DFT results

crystal  space group  system  lab value  method  remark  result
RuNiSi  No. 216  -  -  DFT-PBE  doubtful: the cell is unstable against strain in DFT  elastic tensor component C11 198.7 GPa; elastic tensor component C12 187.3 GPa; elastic tensor component C44 -5.16 GPa
PbZnSSe  No. 156  -  -  vdW-DF2  doubtful: the cell is unstable against strain in DFT  elastic tensor component C11 47.87 GPa; elastic tensor component C12 25.05 GPa; elastic tensor component C13 26.65 GPa; elastic tensor component C33 59.47 GPa; elastic tensor component C44 -14.51 GPa
Ni2ReSn  No. 225  -  -  DFT-PBEsol  doubtful: the cell is unstable against strain in DFT  elastic tensor component C11 198.3 GPa; elastic tensor component C12 228.9 GPa; elastic tensor component C44 86.25 GPa
KLaRuO4  No. 107  -  -  DFT-PBEsol  doubtful: the cell is unstable against strain in DFT  elastic tensor component C11 177.6 GPa; elastic tensor component C12 213.1 GPa; elastic tensor component C13 84.39 GPa; elastic tensor component C33 309.0 GPa; elastic tensor component C44 48.72 GPa
Au3AgIn  P3m1  -  -  PET-OMat-S (machine-learned potential)  -  elastic tensor component C11 90.93 GPa; elastic tensor component C12 101.7 GPa; elastic tensor component C13 69.67 GPa; elastic tensor component C33 125.8 GPa; elastic tensor component C44 5.69 GPa
TiNi2Ag  No. 225  -  -  DFT-PBEsol  doubtful: the cell is unstable against strain in DFT  elastic tensor component C11 160.8 GPa; elastic tensor component C12 185.9 GPa; elastic tensor component C44 74.55 GPa
YTi2NbO8  I-4  -  -  DFT-PBE  -  elastic tensor component C11 314.2 GPa; elastic tensor component C12 167.0 GPa; elastic tensor component C13 108.6 GPa; elastic tensor component C33 211.8 GPa; elastic tensor component C44 -34.31 GPa
ZrSnSe4  No. 115  -  -  PET-OMat-S (machine-learned potential)  -  elastic tensor component C11 76.01 GPa; elastic tensor component C12 79.96 GPa; elastic tensor component C13 34.54 GPa; elastic tensor component C33 60.62 GPa; elastic tensor component C44 -15.36 GPa
In5Al2N5Sb2  No. 160  -  -  PET-OMat-S (machine-learned potential)  -  elastic tensor component C11 107.7 GPa; elastic tensor component C12 53.06 GPa; elastic tensor component C13 28.60 GPa; elastic tensor component C33 73.09 GPa; elastic tensor component C44 -15.41 GPa
HfTlAlP2  No. 115  -  -  PET-OMAD-S (machine-learned potential)  -  elastic tensor component C11 30.64 GPa; elastic tensor component C12 40.40 GPa; elastic tensor component C13 19.63 GPa; elastic tensor component C33 50.81 GPa; elastic tensor component C44 -0.87 GPa
ordered Mg0.5Zn0.5S  No. 123  same cell size and shape as MgZnSe2  -  SevenNet-0 (machine-learned potential)  -  elastic tensor component C11 77.92 GPa; elastic tensor component C12 -1.44 GPa; elastic tensor component C13 40.47 GPa; elastic tensor component C33 38.51 GPa; elastic tensor component C44 39.44 GPa
Na4SrCS  No. 187  -  -  SevenNet-l3i5 (machine-learned potential)  -  elastic tensor component C11 15.66 GPa; elastic tensor component C12 60.87 GPa; elastic tensor component C13 13.50 GPa; elastic tensor component C33 59.53 GPa; elastic tensor component C44 -15.45 GPa
PbHgSe2  No. 115  -  -  DFT-PBE  doubtful: the cell is unstable against strain in DFT  elastic tensor component C11 44.64 GPa; elastic tensor component C12 26.33 GPa; elastic tensor component C13 32.77 GPa; elastic tensor component C33 44.19 GPa; elastic tensor component C44 -15.60 GPa
Zn2La  No. 227  -  -  PET-OMAD-S (machine-learned potential)  -  elastic tensor component C11 99.58 GPa; elastic tensor component C12 40.64 GPa; elastic tensor component C44 -16.05 GPa
Pt (platinum)  No. 225  -  C11 = 347 GPa (fcc), C12 = 250.7 GPa (fcc, 298 K)  DFT-PBE  doubtful  elastic tensor component C11 302.3 GPa; elastic tensor component C12 217.9 GPa
LiCuCl2  No. 166  -  -  SevenNet-0 (machine-learned potential)  doubtful: the cell is unstable against strain in DFT  elastic tensor component C11 64.63 GPa; elastic tensor component C12 46.83 GPa; elastic tensor component C13 26.11 GPa; elastic tensor component C33 77.70 GPa; elastic tensor component C44 -16.18 GPa
Zn5Sn7  I4mm  -  -  PET-MAD-S 1.6 (machine-learned potential)  -  elastic tensor component C11 54.43 GPa; elastic tensor component C12 61.53 GPa; elastic tensor component C13 42.53 GPa; elastic tensor component C33 70.49 GPa; elastic tensor component C44 -4.34 GPa
Ge  Fm-3m  -  -  GFN1-xTB (tight binding)  -  elastic tensor component C11 58.61 GPa; elastic tensor component C12 121.0 GPa; elastic tensor component C44 -19.82 GPa
ThLa  Pm-3m  -  -  DFT-PBEsol  doubtful: the cell is unstable against strain in DFT  elastic tensor component C11 6.96 GPa; elastic tensor component C12 59.98 GPa; elastic tensor component C44 22.44 GPa
Pd2BC2  No. 139  -  -  SevenNet-l3i5 (machine-learned potential)  -  elastic tensor component C11 299.1 GPa; elastic tensor component C12 180.9 GPa; elastic tensor component C13 161.9 GPa; elastic tensor component C33 253.2 GPa; elastic tensor component C44 -24.18 GPa
WNbCN  No. 123  -  -  PET-MAD-S 1.6 (machine-learned potential)  -  elastic tensor component C11 315.3 GPa; elastic tensor component C12 318.0 GPa; elastic tensor component C13 141.0 GPa; elastic tensor component C33 645.8 GPa; elastic tensor component C44 38.19 GPa
InAuO  No. 123  -  -  MACE-MPA-0 (machine-learned potential)  -  elastic tensor component C11 130.3 GPa; elastic tensor component C12 114.6 GPa; elastic tensor component C13 84.08 GPa; elastic tensor component C33 132.2 GPa; elastic tensor component C44 1.03 GPa
WS3 (tungsten trisulfide)  No. 129  -  -  DFT-PBEsol  doubtful: it relaxed to a cell whose proportions differ from the given one's by over 8%  elastic tensor component C11 98.09 GPa; elastic tensor component C12 58.90 GPa; elastic tensor component C13 10.72 GPa; elastic tensor component C33 17.05 GPa; elastic tensor component C44 -0.34 GPa
Pb3ZnS4  No. 166  -  -  PET-MAD-S 1.6 (machine-learned potential)  -  elastic tensor component C11 63.91 GPa; elastic tensor component C12 72.71 GPa; elastic tensor component C13 50.71 GPa; elastic tensor component C33 105.2 GPa; elastic tensor component C44 27.39 GPa
ZnSnO2  No. 99  -  -  MACE-MPA-0+D3(BJ) (machine-learned potential)  doubtful: the cell is unstable against strain in DFT  elastic tensor component C11 101.2 GPa; elastic tensor component C12 63.91 GPa; elastic tensor component C13 6.49 GPa; elastic tensor component C33 17.64 GPa; elastic tensor component C44 -1.98 GPa
Ca2FeNbO6  No. 123  -  -  SevenNet-l3i5 (machine-learned potential)  -  elastic tensor component C11 335.6 GPa; elastic tensor component C12 91.13 GPa; elastic tensor component C13 88.06 GPa; elastic tensor component C33 261.4 GPa; elastic tensor component C44 -618.9 GPa
RuSi2  No. 225  -  -  SevenNet-l3i5 (machine-learned potential)  doubtful: the cell is unstable against strain in DFT  elastic tensor component C11 124.3 GPa; elastic tensor component C12 176.5 GPa; elastic tensor component C44 -203.7 GPa
MgFeO2  No. 123  -  -  PET-OMat-S (machine-learned potential)  -  elastic tensor component C11 287.4 GPa; elastic tensor component C12 180.0 GPa; elastic tensor component C13 -2.59 GPa; elastic tensor component C33 206.8 GPa; elastic tensor component C44 -15.35 GPa
Ti  Im-3m  -  -  DFT-PBEsol  doubtful: the cell is unstable against strain in DFT  elastic tensor component C11 99.11 GPa; elastic tensor component C12 118.8 GPa; elastic tensor component C44 39.89 GPa
CrSi2-type WAl2  -  -  -  DFT-PBEsol  doubtful: the cell is unstable against strain in DFT  elastic tensor component C11 295.1 GPa; elastic tensor component C12 95.39 GPa; elastic tensor component C13 86.23 GPa; elastic tensor component C33 391.0 GPa; elastic tensor component C44 -132.6 GPa
CaZn3S3Se  No. 156  -  -  PET-OMat-S (machine-learned potential)  -  elastic tensor component C11 78.96 GPa; elastic tensor component C12 38.86 GPa; elastic tensor component C13 34.85 GPa; elastic tensor component C33 108.7 GPa; elastic tensor component C44 -129.5 GPa
WAl  No. 123  -  -  PET-OMat-S (machine-learned potential)  doubtful: the cell is unstable against strain in DFT  elastic tensor component C11 393.2 GPa; elastic tensor component C12 78.13 GPa; elastic tensor component C13 120.7 GPa; elastic tensor component C33 276.0 GPa; elastic tensor component C44 69.61 GPa